With r2SCAN, we obtain for O interstitial in an amorphous In-Zn mixed oxide (In:Zn = 2:1 by moles of metal) (at a site where it rests at charge 0 as a peroxide ion, with O bonded to In at 2.21 Å, In at 2.27 Å, In at 2.27 Å, and O bonded to In at 2.09 Å, In at 2.36 Å, In at 2.64 Å) (remark: a learned potential made the glass; not checked against measurements, and a related check on crystals missed; the RPA puts such levels lower in energy; one site in one model) a transition level (2-/0) below Ec of 0.66 eV.